DFT results

crystal	system	functional	remark	result
aqueous cleavage of the Zn-O bond of Zn(OH)(H2O)2-OGa(OH)2(H2O) (a cluster model of an oxide of In, Ga, Zn or Sn, such as IGZO or ITO) by water	+3 explicit H2O, pure H2O, hydrolysis	ωB97M-V/SMD//B3LYP-D4	this method missed its lab check; includes the metal's uptake of water; the metal may hold too few waters; forms with a further bridge, which can be much lower, were left out	reactant complex (RC) electronic energy relative to infinitely separated reactants -65.4 kJ mol⁻¹; electronic energy change from isolated reactants to the transition state for zinc–oxygen bond cleavage -41.6 kJ mol⁻¹; ΔE$_{el}$(separated reactants → product complex) -49.6 kJ mol⁻¹
aqueous cleavage of the Ti-N bond of Ti(NH2)3-NHTi(NH2)3 (a cluster model of a nitrogen-rich nitride of Ti) by HF2⁻	microsolvated by 3 extra waters, 1 mol/L etchant, metal binds the entering ligand first	ωB97M-V/SMD//B3LYP-D4	this method missed its lab check; includes the metal's uptake of water; the metal may hold too few waters; forms with a further bridge, which can be much lower, were left out	reactant complex (RC) electronic energy relative to infinitely separated reactants -470.9 kJ mol⁻¹; ΔE$_{elec}$ of TS1 (Ti-F formation) vs. separated reactants -446.9 kJ mol⁻¹; ΔE$_{el}$ of the intermediate vs. separated reactants (scissile bond intact, new non-aqua ligand on the metal) -487.8 kJ mol⁻¹; ΔE(TS2, Ti–N cleavage) relative to separated reactants -451.5 kJ mol⁻¹; ΔE$_{el}$(separated reactants → product complex) -513.3 kJ mol⁻¹
rupture of the silicon–carbon bond of the low-k organosilicate model compound Si(OSiH$_{3}$)$_{3}$-CH$_{3}$ by HF in an aqueous medium	microsolvated by 3 additional H2O, c(etchant) = 1 mol/L, direct path without an adduct	ωB97M-V/SMD//B3LYP-D4	this method missed its lab check	reactant complex (RC) electronic energy relative to infinitely separated reactants -21.8 kJ mol⁻¹; electronic energy of the transition state relative to the separated reactants (Si-F forms, Si-C breaks and 4 H transfers) 114.0 kJ/mol; ΔE$_{el}$(separated reactants → product complex) -122.6 kJ mol⁻¹
aqueous cleavage of the Zn-O bond of Zn(OH)(H2O)2-OSn(OH)3 (a cluster model of an oxide of In, Ga, Zn or Sn, such as IGZO or ITO) by F⁻	microsolvated by 3 extra waters, 1 mol/L etchant, metal binds the entering ligand first	ωB97M-V/SMD//B3LYP-D4	this method missed its lab check; includes the metal's uptake of water; the metal may hold too few waters; forms with a further bridge, which can be much lower, were left out	reactant complex (RC) electronic energy relative to infinitely separated reactants -146.0 kJ mol⁻¹; ΔE$_{elec}$ of TS1 (Zn-F formation) vs. separated reactants -128.8 kJ mol⁻¹; ΔE$_{el}$ of the intermediate vs. separated reactants (scissile bond intact, new non-aqua ligand on the metal) -178.7 kJ mol⁻¹; ΔE(TS2, Zn–O cleavage) relative to separated reactants -142.5 kJ mol⁻¹; ΔE$_{el}$(separated reactants → product complex) -152.8 kJ mol⁻¹
the aqueous cleavage of the Sn-O bond of Sn(CH3)(OH)2-OSn(OH)2CH3 (a cluster model of a tin-oxo resist) by H2O2 (keeping its O-O bond)	3 further explicit waters, etchant at 1 mol/L, a path on which the metal first binds the new group	ωB97M-V/SMD//B3LYP-D4	this method missed its lab check; includes the metal's uptake of water; the metal may hold too few waters; forms with a further bridge, which can be much lower, were left out	reactant complex (RC) electronic energy relative to infinitely separated reactants -80.2 kJ mol⁻¹; TS1 electronic energy relative to infinitely separated reactants (Sn-O bond forming, 2 H transfers) -50.3 kJ mol⁻¹; electronic energy of INT1 (scissile bond intact, new group other than water bound to the metal) relative to the isolated reactants -85.6 kJ mol⁻¹; electronic energy ΔE of the second TS (transfer of 2 H) measured from the separated reactants -41.3 kJ mol⁻¹; electronic energy ΔE of intermediate 2 measured from the isolated reactants, with the bond retained and a new non-aqua ligand on the metal -70.3 kJ mol⁻¹; electronic energy ΔE of the third TS (rupture of the Sn–O bond) measured from the isolated reactants -49.1 kJ mol⁻¹
the aqueous cleavage of the Si-O bond of Si(OH)3-OSi(OH)3 (a cluster model of SiO2) by OH⁻	4 further explicit waters, etchant at 1 mol/L, associative path	ωB97M-V/SMD//B3LYP-D4	this method missed its lab check	reactant complex (RC) electronic energy relative to infinitely separated reactants -117.9 kJ mol⁻¹; TS1 electronic energy relative to infinitely separated reactants (Si-O bond forming, 2 H transfers) -61.4 kJ mol⁻¹; electronic energy of INT (adduct) relative to infinitely separated reactants -98.9 kJ mol⁻¹; ΔE(TS2, Si–O cleavage) relative to separated reactants -72.3 kJ mol⁻¹; ΔE$_{el}$(separated reactants → product complex) -103.4 kJ mol⁻¹
aqueous Si–N cleavage of the Si(NH$_{2}$)F$_{2}$-NH$_{2}$ cluster model of SiN_x with water as the reactant and H$_{3}$PO$_{4}$ as the promoter	3 extra explicit H2O, [etchant] = 1 M, associative pathway	ωB97M-V/SMD//B3LYP-D4	this method missed its lab check	reactant complex (RC) electronic energy relative to infinitely separated reactants -35.7 kJ mol⁻¹; electronic energy change from the isolated reactants to the first TS (silicon–oxygen bond formation and hydrogen transfer) -15.8 kJ mol⁻¹; electronic energy of the first intermediate (adduct) relative to the separated reactants -96.3 kJ mol⁻¹; E$_{el}$(TS2, H transfer) − E$_{el}$(separated reactants) -75.8 kJ mol⁻¹; ΔE$_{elec}$ of INT2 (adduct) vs. separated reactants -133.2 kJ mol⁻¹; electronic energy of transition state 3, where the silicon–oxygen bond forms, relative to infinitely separated reactants -118.7 kJ mol⁻¹
the aqueous cleavage of the Si-H bond of SiHF2-H by OH⁻	3 further explicit waters, etchant at 1 mol/L, associative path	ωB97M-V/SMD//B3LYP-D4	this method missed its lab check	reactant complex (RC) electronic energy relative to infinitely separated reactants -19.5 kJ mol⁻¹; electronic energy of the first intermediate (adduct) relative to the separated reactants -128.5 kJ mol⁻¹; ΔE(TS2, Si–H cleavage) relative to separated reactants -41.1 kJ mol⁻¹; INT2 electronic energy relative to infinitely separated reactants (bond broken, new substituent on the central atom) -43.1 kJ mol⁻¹; ΔE$_{el}$(separated reactants → product complex) -197.4 kJ mol⁻¹
wet-etch step in which aqueous OH⁻ breaks the Si-Ge bond of the SiGe cluster model SiH$_{2}$(OH)-Ge(GeH$_{3}$)$_{3}$	3 extra explicit H2O, [etchant] = 1 M, associative pathway	ωB97M-V/SMD//B3LYP-D4	this method missed its lab check	reactant complex (RC) electronic energy relative to infinitely separated reactants -83.4 kJ mol⁻¹; ΔE$_{elec}$ of TS1 (Si-O formation) vs. separated reactants -33.5 kJ mol⁻¹; electronic energy of the first intermediate (adduct) relative to the separated reactants -76.3 kJ mol⁻¹; ΔE(TS2, Si–Ge cleavage) relative to separated reactants -62.7 kJ mol⁻¹; INT2 electronic energy relative to infinitely separated reactants (bond broken, new substituent on the central atom) -131.1 kJ mol⁻¹; electronic energy of TS3 (H transfer) relative to the separated reactants -85.7 kJ mol⁻¹
the aqueous cleavage of the Si-Si bond of Si(GeH3)(SiH3)(OH)-SiH3 (a cluster model of SiGe) by HF	3 further explicit waters, etchant at 1 mol/L, associative path	ωB97M-V/SMD//B3LYP-D4	this method missed its lab check	reactant complex (RC) electronic energy relative to infinitely separated reactants -32.5 kJ mol⁻¹; TS1 electronic energy relative to infinitely separated reactants (Si-F bond forming, 2 H transfers) -0.6 kJ mol⁻¹; electronic energy of INT (adduct) relative to infinitely separated reactants -8.0 kJ mol⁻¹; electronic energy of the second transition state relative to the separated reactants (Si-Si breaks and 2 H transfers) 39.9 kJ/mol; ΔE$_{el}$(separated reactants → product complex) -134.2 kJ mol⁻¹
Ga-P bond breaking by H2O in the water-solvated Ga(OH)$_{2}$(H$_{2}$O)-PH$_{2}$ cluster model of GaP	1 further explicit water, in pure water, hydrolysis	ωB97M-V/SMD//B3LYP-D4	this method missed its lab check; includes the metal's uptake of water; the metal may hold too few waters	reactant complex (RC) electronic energy relative to infinitely separated reactants -45.7 kJ mol⁻¹; electronic energy of the first transition state relative to the separated reactants (3 H transfers) 38.2 kJ/mol; electronic energy of the intermediate relative to the separated reactants (with the bond whole and no new group other than water on the metal) -19.2 kJ/mol; electronic energy of the second transition state relative to the separated reactants (Ga-O forms and Ga-P breaks) 14.0 kJ/mol; ΔE$_{el}$(separated reactants → product complex) -30.7 kJ mol⁻¹
HF$_{2}$⁻-induced Si–Si cleavage of Si(SiH$_{3}$)F$_{2}$-SiH$_{3}$ in water (cluster model for Si)	3 extra explicit H2O, [etchant] = 1 M, associative pathway	ωB97M-V/SMD//B3LYP-D4	this method missed its lab check	reactant complex (RC) electronic energy relative to infinitely separated reactants -45.0 kJ mol⁻¹; electronic energy of the first intermediate (adduct) relative to the separated reactants -66.7 kJ mol⁻¹; electronic energy of the second transition state relative to the separated reactants (Si-F forms and H transfer) -35.7 kJ/mol; ΔE$_{elec}$ of INT2 (adduct) vs. separated reactants -53.2 kJ mol⁻¹; electronic energy of the third transition state relative to the separated reactants (Si-Si breaks) -19.3 kJ/mol; electronic energy of the third intermediate relative to the separated reactants (with the bond broken and a new group on the center) -39.0 kJ/mol